Computed values

## GaAl2B2Sb5 [R3m], -1.5% uniaxial strain along [0001]
r²SCAN0 results
V/N: 24.0 Å³ per atom

## Hf2CuPdAl2 [C2/m]
DFT-r2SCAN results
V/N: 16.2 Å³ per atom

## SnSi2Ge3 [I-4m2], -2% [001] uniaxial strain
WC results
V/N: 23.4 Å³ per atom

## Ag2AuCu [P4/mmm]
r²SCAN+D3(BJ) results
V/N: 15.5 Å³ per atom

## NbSnSe2 [P-6m2]
DFT-HSE06 results
V/N: 23.3 Å³ per atom

## Ta2AsP [Imm2]
LAK results
V/N: 16.9 Å³ per atom

## NiB2 [P6_3/mmc]
r²SCAN+SOC results
V/N: 8.0 Å³ per atom

## CaTi2N3 [Immm]
MACE-MPA-0 (machine-learned potential) results
V/N: 12.0 Å³ per atom